First-principles data

According to HISS, 8H-zinc(II) sulfide [P6$_3$mc, No. 186] (under biaxial strain of -1.2% in the (10$\bar{1}$0) plane) has a calculated smallest direct gap of 3.982 eV, an E$_{strained}$ − E$_{unstrained}$ of 2.629 meV/atom and an average in-plane stress (tensile positive) of -1.804 GPa. Measurements on unstrained ZnS (8H, P63mc) find a band gap of 3.83 eV.
At the PET-OMAD-S (machine-learned potential) level, MgZnO$_2$ [P4/mmm, No. 123] (uniaxial [110] strain of -0.5%) shows an E$_{strained}$ − E$_{unstrained}$ of 0.146 meV/atom and a tension-positive uniaxial stress of -0.990 GPa.
At the DFT (PBEsol) level, WNbC [P$\bar{3}$m1, No. 164] shows an elastic modulus C$_{33}$ of 501.9 GPa, an elastic modulus C$_{44}$ of 132.1 GPa, an orientationally averaged unscreened plasma frequency of 5.300 eV, a Drude ħω_p (ab-plane component) of 5.229 eV, a c-axis unscreened plasma energy of 5.441 eV and a direction-averaged ρλ of 10.93 10⁻¹⁶ Ω m².
At the HSE06 hybrid DFT level, Ca2LaSe3 [C2/m] shows a mean density of states in a window of roughly ±0.4 eV centred on E$_F$ of 0.220 states/eV per atom.
At the DFT (PBEsol) level, Y2PdAg [P4/mmm] (+2% biaxial strain in the (110) plane, other dimensions held) (remark: doubtful) shows a Fermi-surface average of v$_F$ of 4.652 10⁵ m/s and an E$_{strained}$ − E$_{unstrained}$ of 9.623 meV/atom.
According to r2SCAN+rVV10, InGa$_4$P$_3$As$_2$ [R3m, No. 160] (uniaxial [11$\bar{2}$0] strain of +1%) has an E$_{strained}$ − E$_{unstrained}$ of 0.833 meV/atom and a tension-positive uniaxial stress of 1.201 GPa.
At the mTASK level, InLaTe$_2$ [R3m, No. 160] shows a direction-averaged hole mass m$_h$ (harmonic mean) of 0.255 m_0.
According to SCAN+rVV10, Lu$_2$Sc$_2$S$_4$Br$_3$Cl [Fmm2, No. 42] (remark: doubtful: the cell isn't fully relaxed) has a CBM effective mass of 1.64 m_0.
At the r2SCAN meta-GGA level, NiCo$_2$SiGe [P$\bar{6}$m2, No. 187] (pressure: 3 GPa) shows a (ρλ)_c of 14.99 10⁻¹⁶ Ω m².
According to N12, InBi$_2$AsTa$_4$O$_{16}$ [P1, No. 1] (remark: doubtful) has a direction-averaged hole mass m$_h$ (harmonic mean) of 3.801 m_0.
According to DFT-LDA, KInW2O8 [P-3m1] has an average electronic part of the relative permittivity of 2.962, a long-wavelength index of refraction (isotropic average) of 1.721 and a Δn (n$_e$ − n$_o$) of -0.040.
According to DFT (PBEsol), CaCo$_2$O$_6$ [P$\bar{3}$1m, No. 162] has a mean density of states in a window of roughly ±0.2 eV centred on E$_F$ of 0.550 states/eV per atom, a spin polarization near the Fermi level of -93.83 %, a polycrystalline shear modulus in the Voigt-Reuss-Hill approximation of 52.61 GPa, an isotropic Young's modulus in the Voigt–Reuss–Hill (VRH) scheme of 137.7 GPa, an elastic modulus C$_{11}$ of 244.3 GPa and an elastic modulus C$_{12}$ of 116.4 GPa.